Calculated properties

VS2 (P-3m1, No. 164) by GGA-PBE -> density of states within about 0.2 eV of the Fermi level 0.687 states/eV per atom, mean Fermi velocity 3.395 10⁵ m/s
NaLaVO4 (I4mm), spins alternating (101) planes by GGA-PBE (remark: doubtful) -> density of states within about 0.4 eV of the Fermi level 0.370 states/eV per atom
KLiTaNbO6 (R3, No. 146) by revTPSS -> computed band gap 2.64 eV
TiSnSe4, two-dimensional (2D) nanosheet, +1.6% equibiaxial in-plane strain by GGA-PBE -> energy relative to the unstrained cell 3.731 meV/atom, mean in-plane stress, positive in tension 1.054 N/m
YIn4N5 (R-3m) by GGA-PBEsol (remark: doubtful) -> hole mass (harmonic mean over directions) 0.417 m_e
SnPbGa2P2As2 (Cm) by PET-MAD-S 1.6 (machine-learned potential) -> energy of formation -0.05 eV per atom
rock-salt SrO (Fm-3m, No. 225) by GGA-PBEsol -> bulk modulus 94 GPa [lab value: bulk modulus 91 GPa (NaCl type, mean cation polyhedral modulus, equals crystal's by symmetry)]
MgCuCl4, two-dimensional (2D) nanosheet by GGA-PBEsol -> density of states within about 0.2 eV of the Fermi level 0.625 states/eV per atom, spin polarisation near the Fermi level -96.96 %, largest spin moment on one atom 0.510 μB
HfZrN2 (P3m1) by PET-MAD-S 1.6 (machine-learned potential) -> bulk modulus 225 GPa
LaCrGe3 (P63/mmc), +3% uniaxial strain along [11-20], other dimensions held by PET-OMat-S (machine-learned potential) -> energy relative to the unstrained cell 9.364 meV/atom, uniaxial stress, positive in tension 4.786 GPa
RuCoSi4 (P4/mmm, No. 123), 4 GPa by r²SCAN -> volume 13.3 Å³ per atom
TaMoN2 (P-6m2, No. 187) by GGA-PBEsol -> elastic constant C13 219.6 GPa, elastic constant C33 769.9 GPa, elastic constant C44 159.4 GPa, Drude plasma energy (mean over directions) 5.401 eV, Drude plasma energy (in the basal plane) 5.274 eV, Drude plasma energy (along c) 5.645 eV